DFT results

CdPbTeO6 [P312] by BEEF-vdW -> Debye temperature derived from elastic moduli 304.3 K